Simulation summary

1. rhombohedral Sc2SiS(11-20) surface in R-3m, thickness t = 7.4 Å: HSE06 theoretical band-gap energy 0.00 eV
2. orthorhombic BaY3Ru(001) surface in Pmma, thickness t = 19.9 Å: HSE06 theoretical band-gap energy 0.00 eV